DFT results

Crystal; Case; Theory; Remark; Reaction energy for filling the oxygen vacancy with ½F2 (charge state 0 → +1, Fermi level at the CBM, negative if favorable) [eV]; Reaction energy for filling the oxygen vacancy with ½F2 (charge state +2 → +1, Fermi level at the CBM, negative if favorable) [eV]
F on O's site in amorphous InGaZnO4; at an O site originally bonded to Zn at 1.91 Å, In at 2.16 Å, In at 2.16 Å, In at 2.29 Å; HSE06 (relaxed in HSE06); "a learned potential made the glass; not checked against measurements; one site in one model"; -4.35; -5.32